DFT results

According to r2SCAN+rVV10, monoclinic KTaW5S12 in Pm has a density of 5.84 g/cm3, an energy above the convex hull of competing phases of -6 meV/atom and an energy of cohesion of 5.67 eV/atom.
At the r2SCAN level, the (13-4) surface of Na3Ti14N18 in C2/m shows a work function φ of 2.95 eV.
At the r2SCAN level, monoclinic Rb2In3Re5O20 in C2 shows a V/N of 18.2 Å³ per atom.
According to r2SCAN, triclinic ScReRu2Si4 in P-1 has a ΔH_f of -0.63 eV/atom.